Pb on Al's site in wurtzite AlN in P63mc (charge -1, no free-carrier scattering, 1e20 defects/cm³, 300 K, relaxation-time approximation) was studied in HSE06 (partly with r2SCAN force constants) + T-matrix and Boltzmann transport (remark: the same calculation in r2SCAN missed its lab check on dopants that give free carriers; the defect's scattering is probably a little low), where its phonon frequency at 50% cumulative lattice thermal conductivity equals 7.0 THz and its MFP below which phonons contribute 50% of the lattice thermal conductivity equals 40 nm.